Computed values

HSE06 hybrid DFT gives a vacancy of B next to interstitial H in BN (F-43m) (charge -1, spin 1/2, about Cs symmetry, nucleus: B with 4 N at 1.49 to 1.60 Å, 3.06 Å from the atom with the most spin, mean of 2 alike) (remark: in a test radical the isotropic part was over 25% off the all-electron value) an A(¹¹B) principal value (smallest in magnitude) of -1.82 MHz, a principal ¹¹B hyperfine coupling constant with the second-largest absolute value of -3.42 MHz, a largest-magnitude principal value of A(¹¹B) of -4.01 MHz and a core-polarization correction to the ¹¹B Fermi-contact hyperfine coupling of 0.32 MHz.